Calculated properties

one absorbed water molecule (undissociated or split into a hydroxyl pair) in an amorphous oxide with cation ratio In:Ga:Zn = 1:2:1, charge 0, as two hydroxyls, with O bonded to Ga at 2.06 Å, In at 2.19 Å, In at 2.39 Å, and O bonded to Ga at 1.90 Å, Zn at 2.20 Å, Zn at 2.32 Å by DFT-r2SCAN (remark: a learned potential made the glass) → highest harmonic wavenumber of the defect's atoms, with the host held 3701 cm-1, mean Bader charge of that O -1.27 e
N on O's site in amorphous In2O3, charge -1, as a nitride ion, with N bonded to In at 2.10 Å, In at 2.10 Å, In at 2.13 Å, In at 2.32 Å by DFT-r2SCAN (remark: a learned potential made the glass) → highest harmonic wavenumber of the defect's atoms, with the host held 612 cm-1, Bader charge of that N -1.47 e
substitutional fluorine impurity (F_O) in low-density (5.24 g cm⁻³) amorphous InGaZnO$_4$, charge state +1, F⁻ ion bound to one Zn at 2.03 Å and one In at 2.15 Å by DFT-r2SCAN (remark: a learned potential made the glass) → highest harmonic wavenumber of the defect's atoms, with the host held 382 cm-1, Bader charge of that F -0.79 e
interstitial F in amorphous In-Ga-Zn oxide (In:Ga:Zn = 2:1:2), charge -1, as a fluoride ion, with F bonded to In at 2.12 Å, Zn at 2.39 Å, In at 2.48 Å by DFT-r2SCAN (remark: a learned potential made the glass) → highest harmonic wavenumber of the defect's atoms, with the host held 385 cm-1, Bader charge of that F -0.81 e
one F atom replacing one O atom in amorphous In-Ga-Zn oxide (In:Ga:Zn atomic ratio 1:3:2), charge state +1, F⁻ ion bound to Ga (1.95 Å), In (2.23 Å) and In (2.35 Å) by DFT-r2SCAN (remark: a learned potential made the glass) → highest harmonic wavenumber of the defect's atoms, with the host held 397 cm-1, Bader charge of that F -0.80 e
one added water molecule (whole or as two hydroxyls) in amorphous In-Ga oxide (In:Ga = 1:5), charge 0, as two hydroxyls, with O bonded to Ga at 1.88 Å, Ga at 1.90 Å, and O bonded to Ga at 1.96 Å, Ga at 2.10 Å by DFT-r2SCAN (remark: a learned potential made the glass) → highest harmonic wavenumber of the defect's atoms, with the host held 3575 cm-1, mean Bader charge of that O -1.30 e
Cl_O defect in a-In-Ga-O (In/Ga = 2/1), charge -1, as a chloride ion, with two electrons trapped near it, with Cl bonded to In at 2.48 Å, In at 2.49 Å, In at 2.63 Å by DFT-r2SCAN (remark: a learned potential made the glass; in a larger cell the conduction band may take its electrons) → highest harmonic wavenumber of the defect's atoms, with the host held 309 cm-1, Bader charge of that Cl -0.65 e
one N atom replacing one O atom in amorphous In-Ga-Zn oxide (In:Ga:Zn atomic ratio 2:3:1), charge -1, as a nitride ion, with N bonded to Ga at 1.86 Å, In at 2.09 Å, Ga at 2.18 Å, In at 2.20 Å by DFT-r2SCAN (remark: a learned potential made the glass) → highest harmonic wavenumber of the defect's atoms, with the host held 692 cm-1, Bader charge of that N -1.54 e
interstitial F in amorphous Ga-Zn oxide (Ga:Zn = 1:5), charge -1, as a fluoride ion, with F bonded to Ga at 1.89 Å, Zn at 2.01 Å by DFT-r2SCAN (remark: a learned potential made the glass) → highest harmonic wavenumber of the defect's atoms, with the host held 455 cm-1, Bader charge of that F -0.80 e
chlorine interstitial defect in a-In-Ga-O, In/Ga = 3/1, charge -1, as a chloride ion, with Cl bonded to In at 2.54 Å, In at 2.60 Å, In at 2.90 Å by DFT-r2SCAN (remark: a learned potential made the glass) → highest harmonic wavenumber of the defect's atoms, with the host held 278 cm-1, Bader charge of that Cl -0.68 e
F interstitial defect in amorphous Ga$_2$O$_3$, charge state -1, fluoride ion, F–Ga bond lengths 1.95 and 2.00 Å by DFT-r2SCAN (remark: a learned potential made the glass) → highest harmonic wavenumber of the defect's atoms, with the host held 410 cm-1, Bader charge of that F -0.79 e
one N atom replacing one O atom in amorphous In-Ga-Zn oxide (In:Ga:Zn atomic ratio 2:1:1), charge state -1, nitride ion, bond lengths N–Zn 1.97 Å and N–In 2.01, 2.15 and 2.15 Å by DFT-r2SCAN (remark: a learned potential made the glass) → highest harmonic wavenumber of the defect's atoms, with the host held 768 cm-1, Bader charge of that N -1.50 e
interstitial O in amorphous In-Ga-Zn oxide (In:Ga:Zn = 5:1:3), charge -2, as an oxide ion, with O bonded to Zn at 1.97 Å, Ga at 1.98 Å, In at 2.13 Å by DFT-r2SCAN (remark: a learned potential made the glass) → highest harmonic wavenumber of the defect's atoms, with the host held 528 cm-1, Bader charge of that O -1.30 e
N_O defect in a-In-Zn-O (In/Zn = 1/5), charge -1, as a nitride ion, with N bonded to Zn at 1.89 Å, Zn at 1.90 Å, Zn at 1.91 Å, Zn at 1.92 Å by DFT-r2SCAN (remark: a learned potential made the glass) → highest harmonic wavenumber of the defect's atoms, with the host held 686 cm-1, Bader charge of that N -1.50 e
oxygen interstitial (O_i) in a-In-Ga-Zn-O with In:Ga:Zn = 1:4:1, charge -2, as an oxide ion, with O bonded to In at 2.12 Å, In at 2.15 Å, In at 2.21 Å by DFT-r2SCAN (remark: a learned potential made the glass) → highest harmonic wavenumber of the defect's atoms, with the host held 516 cm-1, Bader charge of that O -1.31 e
Cl on O's site in amorphous In-Ga-Zn oxide (In:Ga:Zn = 2:2:1), charge +1, as a chloride ion, with Cl bonded to Ga at 2.24 Å, Zn at 2.32 Å, Ga at 2.57 Å by DFT-r2SCAN (remark: a learned potential made the glass) → highest harmonic wavenumber of the defect's atoms, with the host held 319 cm-1, Bader charge of that Cl -0.62 e
F_O defect in a-In-Zn-O (In/Zn = 1/1), charge -1, as a fluoride ion, with two electrons trapped near it, with F bonded to Zn at 2.00 Å, In at 2.19 Å, Zn at 2.43 Å by DFT-r2SCAN (remark: a learned potential made the glass; in a larger cell the conduction band may take its electrons) → highest harmonic wavenumber of the defect's atoms, with the host held 332 cm-1, Bader charge of that F -0.80 e
fluorine interstitial defect in a-Ga-Zn-O, Ga/Zn = 1/2, charge state -1, F⁻ ion bound to Ga (1.95 Å), Zn (2.09 Å) and Zn (2.41 Å) by DFT-r2SCAN (remark: a learned potential made the glass) → highest harmonic wavenumber of the defect's atoms, with the host held 442 cm-1, Bader charge of that F -0.81 e
one added water molecule (whole or as two hydroxyls) in amorphous In-Ga oxide (In:Ga = 1:2), charge 0, as two hydroxyls, with O bonded to Ga at 1.86 Å, Ga at 2.09 Å, and O bonded to Ga at 1.89 Å, Ga at 2.07 Å by DFT-r2SCAN (remark: a learned potential made the glass) → highest harmonic wavenumber of the defect's atoms, with the host held 3385 cm-1, mean Bader charge of that O -1.31 e
fluorine interstitial (F_i) in a-In-Ga-Zn-O with In:Ga:Zn = 3:2:1, charge state -1, fluoride ion, F–In bond lengths 2.18 and 2.38 Å by DFT-r2SCAN (remark: a learned potential made the glass) → highest harmonic wavenumber of the defect's atoms, with the host held 362 cm-1, Bader charge of that F -0.82 e
F_O defect in a-In-Zn-O (In/Zn = 2/1), charge -1, as a fluoride ion, with two electrons trapped near it, with F bonded to In at 2.21 Å, In at 2.34 Å, In at 2.40 Å, In at 2.46 Å by DFT-r2SCAN (remark: a learned potential made the glass; in a larger cell the conduction band may take its electrons) → highest harmonic wavenumber of the defect's atoms, with the host held 357 cm-1, Bader charge of that F -0.82 e
oxygen interstitial (O_i) in a-In-Ga-Zn-O with In:Ga:Zn = 4:1:1, charge -2, as an oxide ion, with O bonded to Ga at 1.82 Å, Zn at 1.98 Å, In at 2.12 Å by DFT-r2SCAN (remark: a learned potential made the glass) → highest harmonic wavenumber of the defect's atoms, with the host held 643 cm-1, Bader charge of that O -1.30 e
one F atom replacing one O atom in amorphous In-Ga-Zn oxide (In:Ga:Zn atomic ratio 3:1:1), charge +1, as a fluoride ion, with F bonded to Zn at 2.03 Å, In at 2.18 Å, Zn at 2.29 Å by DFT-r2SCAN (remark: a learned potential made the glass) → highest harmonic wavenumber of the defect's atoms, with the host held 366 cm-1, Bader charge of that F -0.79 e
N_O defect in a-In-Ga-O (In/Ga = 1/1), charge -1, as a nitride ion, with N bonded to In at 2.06 Å, In at 2.07 Å, In at 2.09 Å by DFT-r2SCAN (remark: a learned potential made the glass) → highest harmonic wavenumber of the defect's atoms, with the host held 649 cm-1, Bader charge of that N -1.45 e